Calculated properties

With DFT-r2SCAN, we obtain for a neutral platinum vacancy (VPt) in PtAu (space group No. 194) (48-atom cell, Pt-rich) an E_f of 1.13 eV.
With WC, we obtain for the (110) surface of TiNiZnIn (space group F-43m) (8.7 Å film) (remark: doubtful: this method may have relaxed the cell to another structure than the given one) a work function φ of 4.34 eV.
With DFT-HSE06, we obtain for In4GaP5 (space group I-4m2) a lattice parameter a of 4.107 Å, a c-axis lattice parameter of 29.15 Å, a theoretical density of 4.620 g/cm^3, an average nearest-neighbor distance of 2.506 Å and a minimum nearest-neighbour distance of 2.420 Å.
With rVV10+SOC, we obtain for MnSnS4 (space group No. 10) a net spin moment of 0.47 Bohr magnetons per atom.
With DFT-PBEsol, we obtain for neutral antisite zinc on the rhodium sublattice (ZnRh) in MgRh4Zn2Ge (space group No. 123) (32-atom cell) an electronic DOS in a window of about ±0.4 eV centered on the Fermi energy of 0.244 states/eV per atom.
Calculations on CaPd3Al2 (space group No. 191) with vdW-DF2 yield a bulk modulus B of 88 GPa.
With DFT-PBEsol, we obtain for the (010) surface of CaHOAt (space group C2/m) (8.3 Å film) a surface formation energy of 0.32 J/m^2.
Calculations on a lanthanum-for-barium substitution (LaBa) (site 2 of 2) in BaGaGe (space group No. 194) (1 in 12) with DFT-r2SCAN yield a substitution energy E_sub of -0.39 eV.
Calculations on a neutral S vacancy (next to 2 Ta and 1 Zr) in a sheet of Zr2TaS6 (27-atom cell) with DFT-HSE06 yield a work function φ of 5.27 eV.
With DFT-HSE06, we obtain for a tellurium-for-sulfur substitution (TeS) (site 2 of 2) in a sheet of HfS2Br2 (1 in 12) a lattice parameter a of 6.787 Å, a lattice parameter b of 12.08 Å, a height difference Δz between the highest and lowest atoms of 3.991 Å, an average distance from the dopant site to its nearest neighbor of 2.376 Å and a relative variation of the area per atom of 1.140 %.
Calculations on the (010) BeZnS2 surface (space group No. 31) (14.5 Å film) with TASK yield a calculated E_gap of 4.11 eV.
Calculations on a (110)-oriented film of Cd2ZnSe3 (about 8 Å thick ({21-30} on the underlying hexagonal axes), with Te for the outermost Se) with DFT (LDA) yield an ionization energy of 5.87 eV.
Calculations on W substituting for Zr (site 2 of 2) in Zr3CrSe6 (space group R-3) (1 in 9) with DFT-PBEsol yield an electronic DOS in a window of about ±0.4 eV centered on the Fermi energy of 0.442 states/eV per atom, a spin polarization near EF of 10.25 %, a net spin magnetic moment per cell of 7.979 Bohr magnetons and a maximum local spin moment of 2.636 Bohr magnetons.
Calculations on the (11-20) surface of NiAs-type TiSe (space group P63/mmc) (8.4 Å film) with r2SCAN+SOC yield a work function φ of 3.81 eV.
With DFT-r2SCAN, we obtain for a neutral native barium interstitial (Ba_i) in BaGa (space group No. 166) (28-atom cell, Ba-rich) an E_f of 1.59 eV.
Calculations on a gold-for-palladium substitution (Au_Pd) in V7Pd (space group No. 139) (1 in 4) with MACE-MPA-0 (machine-learned potential) yield a substitution energy E_sub of 0.44 eV.